monoclinic ZrO₂, C(O), charge -2, on the O site with 4 Zr at 2.15 to 2.27 Å, atom: Zr with 6 O at 2.09 to 2.30 Å and 1 C at 2.12 Å, 2.1 Å from the defect by HSE06 ΔSCF on r2SCAN geometries (remark: such values missed their lab check, which had only other elements) → change in zirconium 3d binding energy from its perfect-crystal value -1.60 eV